MoTe4W in Pmma, no. 51, 2D sheet, 1-layer-thick film; rVV10; electron affinity: 3.90 eV
Li4BaP2 in I41/amd, (110) surface, 8.2 Å film; vdW-DF-cx; electron affinity: 2.62 eV
Br2Cd, 2D sheet; PBE; electron affinity: 4.05 eV
GeSe4Sn in P2/m, no. 10, 2D sheet, number of layers: 3; PBE+D3(BJ); electron affinity: 5.44 eV